{"compound": "NH2NH adsorbed on a Rh(111) slab already carrying 2.5 Me-amd per nm²", "system": "1.57 nm² cell, Me-amd: N,N'-dimethylacetamidinate", "method": "RPBE//rev-vdW-DF2", "remark": "the same calculation in rev-vdW-DF2 missed its lab check on clean surfaces", "formation energy (against NH3(g) and H2(g)) [eV]": 2.12}
{"compound": "interstitial hydrogen near the SiO2/Si(111) heterointerface", "system": "in a-SiO2, 0.1 Å from interface 1, bonded to 2 Si when q = +1 and to 1 Si when q = -1, EF − E_VBM(Si) = 0, H2 molecular reference", "method": "HSE06", "remark": "one site in one model; its rebonding leaves an atom further out short of a bond; not checked against measurements", "formation energy (charge -1) [eV]": 1.56}
{"compound": "Si2 Ti1", "space_group": "Cmcm, no. 63", "system": "neutral titanium-site vacancy (V_Ti)", "method": "PBEsol on r2SCAN geometries", "remark": "not checked against measurements", "formation energy (against bulk Ti) [eV]": 2.94}
{"compound": "CHCC adsorbed on Al-terminated NiAl(100)", "method": "r2SCAN+rVV10//rev-vdW-DF2", "remark": "the same calculation in rev-vdW-DF2 missed its lab check", "formation energy (against CH4(g) and H2(g)) [eV]": 3.95}
{"compound": "F interstitial in an amorphous Ga-Zn mixed oxide (Ga:Zn = 1:1 by moles of metal)", "system": "site where it relaxes to a fluoride ion in charge state -1, F coordinated to two Zn atoms at 1.94 and 1.99 Å, EF at the CBM, relative to ½F2", "method": "HSE06", "remark": "a learned potential made the glass; not checked against measurements; one site in one model; includes a lasting rearrangement of the glass", "formation energy (charge -1) [eV]": -3.72}
{"compound": "SiHI2 adsorbed on Si-terminated PtSi(011) (axes b < a < c) precovered with 3.8 CH3 per nm²", "system": "supercell area of 1.58 nm²", "method": "RPBE//rev-vdW-DF2", "remark": "the same calculation in rev-vdW-DF2 missed its lab check on clean surfaces", "formation energy (against HI(g), SiH4(g) and H2(g)) [eV]": -1.62, "change in adsorption energy from the clean surface (positive if weaker) [eV]": 0.24}
{"compound": "Ir(CH2CHCHCH) adsorbate on Ir(100)", "method": "r2SCAN+rVV10//rev-vdW-DF2", "remark": "the same calculation in rev-vdW-DF2 missed its lab check", "formation energy (against Ir(s), CH4(g) and H2(g)) [eV]": 3.37}
{"compound": "arsenic vacancy near the HfO2/GaAs(110) interface", "system": "5.0 Å into the GaAs from interface 1, the upper (110) face of GaAs against HfO2, at a site bonded to 4 Ga, Fermi level at the VBM of GaAs, against grey As", "method": "HISS", "remark": "one site in one model; the defect moves or rebonds away from this site; not checked against measurements", "formation energy (charge -2) [eV]": 6.51, "formation energy (charge -3) [eV]": 7.30}
{"compound": "CH2C adsorbed on Al/Rh-terminated RhAl(110) precovered with 15.8 Al per nm²", "system": "1.01 nm² cell", "method": "r2SCAN+rVV10//rev-vdW-DF2", "remark": "the same calculation in rev-vdW-DF2 missed its lab check on clean surfaces; the surface itself rearranges", "formation energy (against CH4(g) and H2(g)) [eV]": 2.45, "change in adsorption energy from the clean surface (positive if weaker) [eV]": -0.47}
{"compound": "interstitial hydrogen near the HfSiO4/Si(001) heterointerface", "system": "0.2 Å into the amorphous HfSiO4 from interface 2, the lower (001) face of Si against HfSiO4, bonded to 1 O at charge +1, bonded to 1 Si at charge -1, Fermi level at the VBM of Si, against H2 molecules", "method": "HSE06", "remark": "one site in one model; its depth differs with its charge; not checked against measurements", "formation energy (charge +1) [eV]": -0.02}
{"compound": "SiH2I on Si-terminated MnP-type RhSi(011) (cell axes b < a < c) pre-covered with 8.2 I/nm²", "system": "supercell area of 1.58 nm²", "method": "optB88-vdW//rev-vdW-DF2", "remark": "the same calculation in rev-vdW-DF2 missed its lab check on clean surfaces; the layer rearranges into a higher form than its reference, and a lower one may exist; an adsorbed state may be short-lived", "formation energy (against SiH4(g), HI(g) and H2(g)) [eV]": -0.06, "change in adsorption energy from the clean surface (positive if weaker) [eV]": 2.17}
{"compound": "Cu(CH3) adsorbed on Al/Cu-terminated η2-CuAl(001) (axes b < c < a)", "method": "RPBE//rev-vdW-DF2", "remark": "the same calculation in rev-vdW-DF2 missed its lab check", "formation energy (against Cu(s), CH4(g) and H2(g)) [eV]": 0.71}
{"compound": "Pt(CO) adsorbed on Pt(111)", "method": "optB88-vdW//rev-vdW-DF2", "remark": "the same calculation in rev-vdW-DF2 missed its lab check", "formation energy (against Pt(s), CH4(g), H2O(g) and H2(g)) [eV]": 1.59}
{"compound": "H interstitial in the interfacial region of Al2O3 on In-terminated (001) InP", "system": "0.3 Å into the InP from interface 2, the lower cation-terminated (001) face of InP against Al2O3, bonded to 1 O at charge +1, bonded to 1 O at charge -1, Fermi level at the VBM of InP, against H2 molecules", "method": "HSE06", "remark": "one site in one model; the H stays a proton, with its electrons on the stack's own atoms; not converged with the cell's size; not checked against measurements", "formation energy (charge -1) [eV]": 1.80}
{"compound": "P vacancy near the pseudomorphic In0.5Ga0.5P/GaAs(001) interface", "system": "6.3 Å into the In0.5Ga0.5P from interface 1, at a site bonded to 2 Ga + 2 In, Fermi level at the VBM of GaAs, against black P", "method": "r²SCAN", "remark": "one site in one model; includes a wider rearrangement of the stack; not checked against measurements", "formation energy (charge -3) [eV]": 5.58}
{"compound": "Mo(N(CH3)2) adsorbed on Si-terminated Mo3Si(110) precovered with 14.8 Si per nm²", "system": "1.35 nm² cell", "method": "rev-vdW-DF2", "remark": "this method missed its lab check on clean surfaces; the layer has a lower arrangement that the search missed", "formation energy (against Mo(s), CH4(g), NH3(g) and H2(g)) [eV]": 1.05, "change in adsorption energy from the clean surface (positive if weaker) [eV]": -0.65}
{"compound": "OOH adsorbed on a Ru(0001) slab already carrying 3.1 Me-amd per nm²", "system": "1.59 nm² cell, Me-amd: N,N'-dimethylacetamidinate", "method": "rev-vdW-DF2", "remark": "this method missed its lab check on clean surfaces; an adsorbed state may be short-lived", "formation energy (against H2O(g) and H2(g)) [eV]": 2.91}
{"compound": "CH3CH2CH2 on Al-terminated ZrAl3(110) with the ZrAl₃-type (D0₂₃) structure", "method": "r2SCAN+rVV10//rev-vdW-DF2", "remark": "the same calculation in rev-vdW-DF2 missed its lab check", "formation energy (against CH4(g) and H2(g)) [eV]": 1.74}
{"compound": "O_i near the SiO2/4H-SiC(11-20) interface", "system": "0.4 Å into the amorphous SiO2 from interface 2, bonded to 1 C + 2 Si at charge 0, bonded to 2 Si at charge -2, Fermi level at the VBM of 4H-SiC, against O2 molecules", "method": "r²SCAN", "remark": "one site in one model; its rebonding leaves an atom further out short of a bond; its depth differs with its charge; not checked against measurements", "formation energy (charge -1) [eV]": 1.72}
{"compound": "adsorbed CH3C(N)NC on Al/Ru-terminated RuAl(110)", "method": "RPBE//rev-vdW-DF2", "remark": "the same calculation in rev-vdW-DF2 missed its lab check", "formation energy (against CH4(g), NH3(g) and H2(g)) [eV]": 4.84}
{"compound": "substitutional fluorine impurity (F_O) in amorphous In-Ga-Zn-O of composition In:Ga:Zn = 1:2:1", "system": "in place of O that was bonded to Ga at 1.95 and 1.98 Å, Zn at 2.03 Å and In at 2.16 Å, Fermi energy at the conduction band edge, with respect to ½F2 and ½O2", "method": "DD-PBE0", "remark": "a learned potential made the glass; not checked against measurements; one site in one model", "formation energy (charge +1) [eV]": -0.56}
{"compound": "Ru1 Si1", "space_group": "Pm-3m, no. 221", "system": "neutral silicon-site vacancy (V_Si), rich limits from the elemental reference phases or the onset of spontaneous vacancy formation, neglecting secondary compound phases", "method": "r²SCAN", "remark": "not checked against measurements", "formation energy (Ru-rich) [eV]": 0.00, "formation energy (Si-rich) [eV]": 0.27}
{"compound": "a-In-Mg-Zn-O (In:Mg:Zn = 3:1:2) containing an H_i defect", "system": "site-averaged, EF at the CBM, relative to ½H2", "method": "HSE06", "remark": "a learned potential made the glass; not checked against measurements", "formation energy (charge +1) [eV]": -0.84, "formation energy (charge -1, counting only the hydride at -1) [eV]": 1.14}
{"compound": "near-interface O vacancy in HfO2/Ge(001)", "system": "3.4 Å into the amorphous HfO2 from interface 1, the upper (001) face of Ge against HfO2, at a site bonded to 3 Hf, Fermi level at the VBM of Ge, against O2 molecules", "method": "r²SCAN", "remark": "one site in one model; a lower structure may be missing; not checked against measurements", "formation energy (charge +2) [eV]": 2.44}
{"compound": "As-vacancy defect near the Al2O3–In0.5Ga0.5As(001) (cation-terminated) interface", "system": "2.0 Å into the In0.5Ga0.5As from interface 1, the upper cation-terminated (001) face of In0.5Ga0.5As against Al2O3, at a site bonded to 2 Ga + 2 In, Fermi level at the VBM of In0.5Ga0.5As, against grey As", "method": "HSE06", "remark": "one site in one model; includes a wider rearrangement of the stack; not checked against measurements", "formation energy (charge +1) [eV]": 0.88, "formation energy (charge 0) [eV]": 1.58, "formation energy (charge -1) [eV]": 2.14, "formation energy (charge -2) [eV]": 4.07}
{"compound": "oxygen interstitial (O_i) in the vicinity of the monolayer WS2/a-HfO2 interface", "system": "3.7 Å into the amorphous HfO2 from interface 2, bonded to 2 Hf at charge 0, bonded to 4 Hf at charge -2, Fermi level at the VBM of monolayer WS2, against O2 molecules", "method": "r2SCAN+rVV10", "remark": "one site in one model; the defect moves or rebonds away from this site; not checked against measurements", "formation energy (charge 0) [eV]": 0.49}
{"compound": "cyclo[C(CH2CH3)(SiCl2)CHCHCHCH] adsorbed on Ni/Si-terminated NiSi(010) (axes b < a < c)", "method": "r2SCAN+rVV10//rev-vdW-DF2", "remark": "the same calculation in rev-vdW-DF2 missed its lab check", "formation energy (against CH4(g), SiH4(g), HCl(g) and H2(g)) [eV]": 3.17}
{"compound": "Al(CH3)2 on Al/Co-terminated CoAl(110) in the presence of preadsorbed PF3 (3.3 × 10¹⁴ cm⁻²)", "system": "supercell area of 0.91 nm²", "method": "optB88-vdW//rev-vdW-DF2", "remark": "the same calculation in rev-vdW-DF2 missed its lab check on clean surfaces; an adsorbed state may be short-lived", "formation energy (against Al(s), CH4(g) and H2(g)) [eV]": -0.18, "change in adsorption energy from the clean surface (positive if weaker) [eV]": 0.03}
{"compound": "adsorbed BH2 on Mo(110) (cyclopentadienyl precoverage 2.3 nm⁻²)", "system": "supercell area of 1.75 nm²", "method": "rev-vdW-DF2", "remark": "this method missed its lab check on clean surfaces", "formation energy (against BH3(g) and H2(g)) [eV]": -2.53}
{"compound": "adsorbed SiH3SiH2SiH2 on the Si-terminated (10-12) surface of TaSi2 at a preadsorbed Si coverage of 11.8 atoms nm⁻²", "system": "supercell area of 1.53 nm²", "method": "r2SCAN+rVV10//rev-vdW-DF2", "remark": "the same calculation in rev-vdW-DF2 missed its lab check on clean surfaces", "formation energy (against SiH4(g) and H2(g)) [eV]": -1.17}
{"compound": "O vacancy near the interface of Hf0.5Zr0.5O2/SiO2 on the Si(001) substrate", "system": "1.6 Å into the amorphous SiO2 from interface 2, the first interface of SiO2 with Hf0.5Zr0.5O2, at a site bonded to 2 Si, Fermi level at the VBM of Si, against O2 molecules", "method": "r²SCAN", "remark": "one site in one model; not checked against measurements", "formation energy (charge 0) [eV]": 5.21}
{"compound": "W on Hf's site near the interface of monoclinic HfO2(001) on amorphous SiO2", "system": "1.1 Å into the monoclinic HfO2 from interface 2, at a site bonded to 7 O, Fermi level at the VBM of monoclinic HfO2, against bcc W and hcp Hf", "method": "HISS", "remark": "one site in one model; a hybrid's energy for a metal is a doubtful reference; not checked against measurements", "formation energy (charge +2) [eV]": -1.30, "formation energy (charge +1) [eV]": 2.10, "formation energy (charge 0) [eV]": 6.32, "formation energy (charge -1) [eV]": 12.07}